orthorhombic ordered In0.2Ga0.8P in #44 was studied in PET-OMAD-S (machine-learned potential), where its bulk modulus equals 75 GPa.
Within DFT-PBEsol, BeCoNiGe in F-43m is found to have a bulk modulus of 205 GPa.
Within PET-MAD-S 1.6 (machine-learned potential), orthorhombic CdInGaS4 in #40 is found to have a bulk modulus of 37 GPa.
Within DFT-PBEsol, tetragonal CoIr in #123 is found to have a bulk modulus of 320 GPa.
rock-salt hafnium carbide was studied in DFT-PBE, where its bulk modulus equals 240 GPa. When it is measured, the bulk modulus is 241 GPa (298 K).
monoclinic ordered InSe0.75S0.25 in #8 was studied in MACE-MPA-0+D3(BJ) (machine-learned potential), where its bulk modulus equals 28 GPa.
Within MACE-MPA-0 (machine-learned potential), monoclinic SiC3O8 in #5 is found to have a bulk modulus of 79 GPa.
monoclinic W6C5 in #12 was studied in MACE-MPA-0 (machine-learned potential), where its bulk modulus equals 185 GPa.
Within MACE-MPA-0 (machine-learned potential), Ga3Sc2AlP3N3 in Cm is found to have a bulk modulus of 86 GPa.
orthorhombic MnFe2Ni3 in #47 was studied in MEAM (force field), where its bulk modulus equals 174 GPa.
Within DFT-PBE, trigonal In5GaP6 in #157 is found to have a bulk modulus of 62 GPa.
Within PET-MAD-S 1.6 (machine-learned potential), Cu6Zn in R-3m is found to have a bulk modulus of 128 GPa.
Within MACE-MPA-0 (machine-learned potential), Pb2HfZrO6 in P4/mmm is found to have a bulk modulus of 166 GPa.
Within MACE-MPA-0 (machine-learned potential), monoclinic MoGeSi in #12 is found to have a bulk modulus of 189 GPa.
Within PET-OMat-S (machine-learned potential), monoclinic Hg2In3GaSe8 in #5 is found to have a bulk modulus of 25 GPa.
Within PET-OMat-S (machine-learned potential), orthorhombic Fe6Co2PtNi3 in #38 is found to have a bulk modulus of 163 GPa.